First-principles data

uncovered W(110) substrate, one impact of a neutral 50 eV Ar atom, incident at 75° from the normal, on a line that passes 1.83 Å from W at the top and 1.43 Å from W at the top, slab at 0 K / r2SCAN molecular dynamics (remark: the error in the total energy is over a tenth of the energy lost; one trajectory, not a mean) / E<sub>kin</sub>(reflected Ar): 49.02 eV / Ar energy retention on reflection: 98.0 %